Computed values

Zn_Hf defect near the interface between amorphous HfO₂ and the amorphous InGaZn₄O₇ beneath it (interface 1, depth 5.9 Å into a-HfO₂, 6 oxygen neighbors) was studied in r2SCAN meta-GGA (remark: one site in one model; shallow levels aren't counted; includes a wider rearrangement of the stack), where its stable charge with the Fermi level at the VBM of amorphous InGaZn4O7 equals 0.00 e and its stable charge with the Fermi level at the CBM of amorphous InGaZn4O7 equals -2 e.